TaRuAl [#63] was studied in DFT-r2SCAN, where its atomic volume equals 15.7 Å^3/atom.

MgO2 [Pa-3] (-3% biaxial strain in the (001) plane) was studied in DFT (LDA), where its energy difference ΔE with respect to the unstrained lattice equals 17.90 meV atom⁻¹ and its average in-plane stress (σxx + σyy)/2 (tensile > 0) equals -10.77 GPa.

LaYInCd [#216] was studied in rev-vdW-DF2, where its atomic volume equals 28.5 Å^3/atom.

Within AM05, pyrite-type zinc peroxide is found to have an atomic volume of 9.7 Å^3/atom.